First-principles data

## MgO (Fm-3m), vacancy of Mg, charge +1, spin 3/2, about C2v symmetry, nucleus: Mg with 6 O at 2.06 to 2.13 Å, 2.12 Å from the atom with the most spin, mean of 2 alike
DD-PBE0 on HSE06 geometries results
remark: HSE06, which gave the structure, may spread the hole too far
²⁵Mg quadrupolar coupling constant C_Q: -3.28 MHz
N↑ − N↓ in the atom's Voronoi cell: -0.009 electrons

## the reaction Ni(C2H5)Cl* → Ni(C2H4)Cl* + H* on Al/Ni-terminated NiAl(110)
harmonic transition-state theory on rev-vdW-DF2 results
remark: this method missed its lab check on barriers; the barrier may be too low, as DFT didn't follow the whole path
lg(k_fwd/s⁻¹) at 200 °C: 8.4
lg(k_fwd/s⁻¹) at 300 °C: 9.2
lg(k_fwd/s⁻¹) at 400 °C: 9.7
log₁₀(k_−1/s⁻¹), reverse step, per site with θ = 1 for each reacting adsorbate, T = 300 °C: 7.1

## Pt (111), bare, tetrakis(dimethylamido)molybdenum adsorbed, 1.07 nm² cell
optB88-vdW//r2SCAN+rVV10 results
remark: not checked against measurements; its electronic state is in doubt
adsorption energy for molecular (undissociated) adsorption, negative if favorable: -3.67 eV

## Al(CH3)2Br* → Al(CH3)2* + Br* on Mo(321)
harmonic transition-state theory on r2SCAN+rVV10//rev-vdW-DF2 results
remark: the same calculation in rev-vdW-DF2 missed its lab check on barriers; the barrier may be too low, as DFT didn't follow the whole path
lg(k_fwd/s⁻¹) at 200 °C: 10.7
lg(k_fwd/s⁻¹) at 300 °C: 11.0
lg(k_fwd/s⁻¹) at 400 °C: 11.3
log₁₀(k_−1/s⁻¹), reverse step, per site with θ = 1 for each reacting adsorbate, T = 300 °C: 3.9
base-10 logarithm of the reactive sticking coefficient at 300 °C: 0.0

## hydroxylated α-cristobalite SiO2(101) (single silanols, 4.9 OH/nm²), O atom (in C2H7O2Si; bonded to O and Si) of the adsorbed product of the step O-SiMe2(NMe2)* + H2O2 → O-SiMe2(OOH)* + HNMe2 (earlier: SiMe2(NMe2)2 binds at O-H and loses NMe2 as HNMe2), coverage 0.61 per nm²
r2SCAN on r2SCAN+rVV10 geometries results
remark: the product may have lower forms
ground-state Bader charge of O: -0.81 e

## aqueous complexation of [Co(H2O)6]³⁺ with the dianion C2H6O7P2²⁻ yielding [Co(C2H6O7P2)(H2O)4]⁺ plus 2 H2O, ligand, in any protonation state: 1-hydroxyethane-1,1-diphosphonate
ωB97M-V/SMD//B3LYP-D4 with no outer waters results
remark: this method missed its lab check; the method's mean absolute error on like measurements is 8.1 log units
log₁₀ K_bind (25 °C): 27.2
standard Gibbs energy of reaction (Δ_rG°) at 25 °C: -155.1 kJ mol⁻¹

## amorphous In-Ga-Zn oxide (In:Ga:Zn = 1:1:4), O atom (bonded to 1 In and 3 Zn; 3.08 Å from the defect) at interstitial H (charge +1; as a hydroxyl; nearest metals Zn at 2.3 Å, Ga at 2.5 Å, Zn at 2.5 Å, In at 2.6 Å and Zn at 2.9 Å)
HSE06 on r2SCAN geometries results
remark: such values missed their lab check; a learned potential made the glass; includes a lasting rearrangement of the glass
¹⁷O quadrupole coupling constant (C_Q): -3.31 MHz

## Ru (elemental ruthenium) (P6_3/mmc, #194), under a constant hydrostatic tension of 2 GPa, in shear on (0001) along [1-100], other stresses relaxed, stress and strain counted from the hydrostatic state
r²SCAN results
strain enthalpy ΔH at shear strain γ = 17.5%: 175.5 meV atom⁻¹

## one V atom on free-standing graphene with a divacancy whose 4 rim atoms each carry one H
HSE06+rVV10 on r2SCAN+rVV10 geometries results
remark: not checked against measurements; assumes that the spin changes freely; leaving the opening costs more
energy barrier for passing through the monolayer from the landing site: 0.74 eV

## ordinary Ga–O bond in the vicinity of the interface of amorphous HfO2 on amorphous InGaZn4O7, 2.1 Å into the amorphous InGaZn4O7 from interface 1, total charge 0, reaction: Ga-O + H2 → Ga-H + H-O
HISS + transition-state theory with a kT/h prefactor results
remark: one path at one site in one model; not checked against measurements
log10(k_f/s⁻¹) with zero-point energy correction at 125 °C: 9.3
log10(k_f/s⁻¹) with zero-point energy correction at 400 °C: 11.0

## reduced-density amorphous InGaZnO4 (ρ = 5.53 g cm⁻³), Zn atom (bonded to 4 O at 1.91 to 2.03 Å), defect-free, quenched sample 8
LAK on r2SCAN geometries results
remark: such values missed their lab check; a learned potential made the glass
⁶⁷Zn NQCC (C_Q): -16.8 MHz

## electron-induced cleavage of a free AlCl2(AsH3) molecule into neutral AlCl2, the AsH3⁺ fragment ion and 2 outgoing electrons
B2GP-PLYP-D3(BJ)//ωB97X-D3(BJ) results
remark: not checked against measurements
thermodynamic threshold energy at 0 K: 10.09 eV

## CHC adlayer on the Si-terminated CoSi2 (111) facet, 1.12 nm² cell
RPBE//rev-vdW-DF2 results
remark: not checked against measurements
adlayer formation energy per adsorbate at 0.9/nm², with gaseous CH4 and H2 as reference states: 3.83 eV
adlayer formation energy per adsorbate at 2.7/nm², with gaseous CH4 and H2 as reference states: 3.86 eV
adlayer formation energy per adsorbate at 3.6/nm², with gaseous CH4 and H2 as reference states: 3.90 eV
adlayer formation energy per adsorbate at 4.5/nm², with gaseous CH4 and H2 as reference states: 4.00 eV
adlayer formation energy per adsorbate at 5.4/nm², with gaseous CH4 and H2 as reference states: 4.10 eV
adlayer formation energy per adsorbate at 6.3/nm², with gaseous CH4 and H2 as reference states: 4.16 eV

## MoSi2 (moly disilicide) (I4/mmm, #139), C11b structure, in shear on (110) along [1-11], other stresses relaxed
r²SCAN results
remark: not checked against measurements
shear strain (engineering) at peak stress: 24.5 %

## monoclinic hafnium(IV) oxide, Mo_Hf defect, charge -1, spin 3/2, about C1 symmetry, nucleus: O with 3 Hf at 2.12 to 2.24 Å and 1 Mo at 2.23 Å, 2.23 Å from the atom with the most spin
HSE06 results
isotropic ¹⁷O HFCC: -3.85 MHz
¹⁷O axial hyperfine parameter b with A∥ = a + 2b: 1.28 MHz
oxygen-17 quadrupole coupling constant (QCC): -0.71 MHz
η_Q: 0.81
N↑ − N↓ in the atom's Voronoi cell: 0.060 electrons
s-orbital spin population in the atom's PAW sphere: 0.001 electrons

## CH3N(C)CH2CH adsorbed on the Al/Co termination of CoAl(110)
r2SCAN+rVV10//rev-vdW-DF2 results
remark: the same calculation in rev-vdW-DF2 missed its lab check; the energy of spin polarization is rev-vdW-DF2's; the program warned about an electronic state; the slab's lower magnetic state isn't used
E_f [CH4(g)/NH3(g)/H2(g) reference]: 4.07 eV

## B_ad on the Al/Rh-terminated (110) facet of RhAl
optB88-vdW//rev-vdW-DF2 results
remark: the same calculation in rev-vdW-DF2 missed its lab check
formation energy relative to BH3(g) and H2(g): -0.39 eV

## the reaction Mo((CH3)3CNH)((CH3)3CN)(NH2)* → Mo((CH3)3CNH)((CH3)3CN)(NH)* + H* on Mo/N-terminated β-Mo2N(001)
harmonic transition-state theory on rev-vdW-DF2 results
remark: this method missed its lab check on barriers
log₁₀(k_−1/s⁻¹), reverse step, per site with θ = 1 for each reacting adsorbate, T = 300 °C: 2.2

## ordered Hf0.5Zr0.5O2 (Pc, #7), H_i-C_O complex, polar orthorhombic phase, Hf and Zr in alternate (001) planes, charge +3, on the O site with 2 Zr at 2.04 to 2.16 Å and 1 Hf at 2.13 Å, atom: Zr with 6 O at 2.01 to 2.28 Å, 1 H at 2.42 Å and 1 C at 2.54 Å, 2.3 Å from the defect
PBEsol ΔSCF on r2SCAN geometries results
remark: such values missed their lab check, which had only other elements
Zr 3d BE shift vs. pristine crystal: 0.82 eV

## 5-layer stack of WS2 in AbA CaC BcB CbC BaB stacking, sites lettered from the bottom, anions in capitals
LDA results
remark: not checked against measurements
difference in mean electrostatic potential at the atomic sites (layer 2 minus layer 1, counted from the bottom): 90.8 mV
difference in mean electrostatic potential at the atomic sites (layer 3 minus layer 2, counted from the bottom): 77.7 mV
difference in mean electrostatic potential at the atomic sites (layer 4 minus layer 3, counted from the bottom): 0.0 mV
difference in mean electrostatic potential at the atomic sites (layer 5 minus layer 4, counted from the bottom): -90.0 mV

## Si (elemental silicon), C_i-Zn_Si complex, charge -1, spin 1/2, about C2v symmetry, nucleus: Si with 4 Si at 2.36 to 2.37 Å, 4.99 Å from the atom with the most spin, mean of 4 alike
DD-PBE0 on HSE06 geometries results
remark: a lower, rearranged state exists; the isotropic part lacks core polarization
isotropic ²⁹Si hyperfine parameter A_iso: -10.2 MHz
²⁹Si anisotropic HFCC A_aniso (A∥ = A_iso + 2A_aniso): -0.24 MHz

## Ge–Si bond cleavage by aqueous HF2⁻ in Ge(OSiH3)(SiH3)2-SiH3 (a cluster model of SiGe beneath its native oxide), 3 further explicit waters, etchant at 1 mol/L, associative path
ωB97M-V/SMD//B3LYP-D4 results
remark: this method missed its lab check
electronic energy of the reactant complex relative to the isolated reactants: -33.4 kJ mol⁻¹
ΔE_el(separated reactants → TS1, Ge–F formation + 2 H transfers): -20.9 kJ mol⁻¹
electronic energy of the adduct intermediate relative to the separated reactants: -28.2 kJ mol⁻¹
electronic energy of the second transition state relative to the separated reactants (Ge-F forms, Ge-Si breaks and 2 H transfers): 91.5 kJ/mol
E_elec(PC) rel. to isolated reactants: -70.7 kJ mol⁻¹

## Hf0.5Zr0.5O2 in the monoclinic P21/c structure, Y content 6.25% of cation sites, oxygen-vacancy content 1.56% compensating and 3.12% uncompensated, per oxygen site, stress-free, one quasi-random Hf15Zr15Y2O61 cell
r²SCAN results
remark: not checked against measurements; an electronic state is unsure
ΔE relative to the polar Pca2_1 phase: -33.4 meV per formula unit

## A-lanthanum sesquioxide, V_O defect, charge -1, spin 1/2, on the O site with 6 La at a mean 2.73 Å, about C3v symmetry, nucleus: La with 6 O at 2.37 to 2.85 Å, 3.72 Å from the atom with the most spin, mean of 3 alike
HSE06 results
remark: this charge is never the stable one; the defect's images may have set the spin's place
N↑ − N↓ in the atom's Voronoi cell: 0.079 electrons
s-orbital spin population in the atom's PAW sphere: 0.001 electrons
atomic p spin population ρ_p (PAW sphere): 0.003 electrons
atomic d spin population ρ_d (PAW sphere): 0.028 electrons
atomic f spin population ρ_f (PAW sphere): 0.008 electrons